Computed values

triclinic C12H16NiO2S8 [P-1, triclinic] by hybrid DFT (HSE06) → theoretical least direct gap 0.96 eV, theoretical band gap with spin-orbit coupling 0.96 eV
MgSc2HfS6 [R3] by hybrid DFT (HSE06) → theoretical least direct gap 2.85 eV, theoretical band gap with spin-orbit coupling 2.60 eV, theoretical least direct gap with spin-orbit coupling 2.82 eV
monoclinic C13H14FNO7S [P21, monoclinic] by hybrid DFT (HSE06) → theoretical least direct gap 4.43 eV, theoretical band gap with spin-orbit coupling 4.36 eV
rhombohedral Tl3MgIn3Br8 [R-3m, rhombohedral] by hybrid DFT (HSE06) → theoretical least direct gap 2.41 eV, theoretical band gap with spin-orbit coupling 2.27 eV, theoretical least direct gap with spin-orbit coupling 2.27 eV
Hg2SO4 [P2/c] by GW (G0W0 from r2SCAN) → theoretical least direct gap 4.96 eV, quasiparticle weight at valence top 0.80, quasiparticle weight at conduction bottom 0.83, theoretical band gap with spin-orbit coupling 3.98 eV, theoretical least direct gap with spin-orbit coupling 4.95 eV
monoclinic Sb4As2Se3 [C2/m, monoclinic] by hybrid DFT (HSE06) → theoretical least direct gap 0.10 eV, theoretical band gap with spin-orbit coupling 0.00 eV
trigonal MgGa2Br2Cl6 [P-3, trigonal] by r2SCAN+rVV10 → theoretical least direct gap 4.01 eV
RbZn2P3O10 [C2/c] by hybrid DFT (HSE06) → theoretical least direct gap 6.35 eV, theoretical band gap with spin-orbit coupling 6.31 eV
monoclinic Fe2P2O7 [P21/c, monoclinic] by hybrid DFT (HSE06) → theoretical least direct gap 4.04 eV
monoclinic C14H13PS [P21, monoclinic] by hybrid DFT (HSE06) → theoretical least direct gap 4.21 eV, theoretical band gap with spin-orbit coupling 4.20 eV
cubic SeI2 [Fd-3m, cubic] by hybrid DFT (HSE06) → theoretical least direct gap 1.68 eV, theoretical band gap with spin-orbit coupling 0.51 eV, theoretical least direct gap with spin-orbit coupling 1.61 eV
triclinic C15H14O5S [P-1, triclinic] by hybrid DFT (HSE06) → theoretical least direct gap 3.57 eV, theoretical band gap with spin-orbit coupling 3.56 eV
tetragonal RbTl2ZnCl5 [I4/mcm, tetragonal] by hybrid DFT (HSE06) → theoretical least direct gap 4.12 eV, theoretical band gap with spin-orbit coupling 3.86 eV, theoretical least direct gap with spin-orbit coupling 3.86 eV
monoclinic Na2CeSbTe4 [P2/m, monoclinic] by hybrid DFT (HSE06) → theoretical least direct gap 1.81 eV
Sr2CoO2Cl2 [I4/mmm] by GW (G0W0 from r2SCAN) → theoretical least direct gap 3.24 eV, theoretical band gap with spin-orbit coupling 3.21 eV, quasiparticle weight at valence top 0.69, quasiparticle weight at conduction bottom 0.67
triclinic C10H13Cl2NO4 [P-1, triclinic] by r2SCAN+rVV10 → theoretical least direct gap 1.49 eV